Simulation summary

formula  symmetry  case  functional  remark  result
silanol-terminated SiO2 (α-cristobalite, (101) face) with 4.9 single ≡Si–OH sites per nm²  -  N atom (in C16H36MgN4; bonded to H and 2 C; donating an H bond to O; one of 2 alike) of reacted bis(N,N'-diisopropylacetamidinato)magnesium (turned into C16H36MgN4 (with H2 from the slab, on O)), 0.61 nm⁻² coverage  r2SCAN+rVV10  other products may be lower  N–H bond length 1.04 Å; min. N-C bond distance 1.34 Å; maximum N–C bond length 1.46 Å; H···acceptor distance of the hydrogen bond donated to O 1.63 Å; perpendicular height above the outermost heavy atom of the adsorbate-free substrate 2.1 Å
wurtzite ZnO  P6_3mc, No. 186  In_Zn–V_Zn pair, charge +1, spin 1, about Cs symmetry, nucleus: Zn with 4 O at 1.93 to 2.02 Å, 2.02 Å from the atom with the most spin, mean of 2 alike  HSE06  -  C_Q(⁶⁷Zn) 18.0 MHz; asymmetry parameter of the electric-field-gradient (EFG) tensor 0.04; net unpaired spin inside the atomic Voronoi polyhedron 0.008 electrons; net s-electron spin within the atom's projector augmented-wave sphere -0.004 electrons; site-projected net spin of p character (PAW sphere) -0.006 electrons; d-projected spin magnetization within the atom's PAW sphere 0.018 electrons
anatase TiO2:Ga (2 Ga replacing Ti, 1 O vacancy, 16-formula-unit cell)  -  most stable arrangement identified, cell fully relaxed at 0 GPa  PBEsol  the same calculation in r2SCAN+rVV10 missed its lab check; these methods wrongly put other TiO2 phases below rutile  total energy with respect to the rutile phase -41.4 meV per formula unit
gaseous TiCl2(OH)  -  name: dichloro(hydroxo)titanium  binary-encounter-Bethe (BEB) theory on Hartree-Fock orbitals with an ωB97M-V threshold  not checked against measurements; Hartree-Fock's electronic state may differ from DFT's  total electron ionization cross section at 10 eV 0.206 Å²; total electron ionization cross section at 12 eV 0.610 Å²; total electron ionization cross section at 15 eV 1.89 Å²; total electron ionization cross section at 20 eV 4.67 Å²; total electron ionization cross section at 30 eV 8.19 Å²; total electron ionization cross section at 50 eV 11.0 Å²
Cu  Fm-3m, No. 225  P_i defect  PBEsol  not checked against measurements; a host atom left its site as it relaxed; may not be converged with the cell's size  defect formation energy relative to the lowest-energy P site 2.39 eV
wurtzite Al0.75Sc0.25N with Zn on 8.33% of the cation sites and O on 8.33% of the anion sites  -  0 GPa, one Al32Sc12Zn4N44O4 quasirandom supercell, spatially uniform +P to −P switching through P6_3/mmc  PBEsol  the same calculation in r2SCAN+rVV10 missed its lab check; real films switch at far lower fields  E_c,int from the path's maximum slope, forward direction 13.9 MV/cm; intrinsic coercive field from max. dE/dP along the path, backward switching 12.9 MV/cm
Ga vacancy near the interface of amorphous Al2O3 on amorphous InGa3Zn2O8  -  within non-crystalline InGa3Zn2O8, 2.2 Å from interface no. 1  TASK  one site in one model; the glass itself may hold the carrier; the defect moves or rebonds away from this site; includes a wider rearrangement of the stack; the same calculation in HSE06 missed its lab check  defect level (-1/-3) above E_V of a-InGa3Zn2O8 0.65 eV
adsorbate-free CaO(100)  -  reaction Ca* + HCOOH(g) → Ca(HCOO)* + H* (on O) at a top Ca atom (originally bonded to 5 O), 1.37 nm² supercell  HSE06-D3(BJ)//r2SCAN+rVV10  not checked against measurements  reaction energy ΔE for taking up the ligand -2.38 eV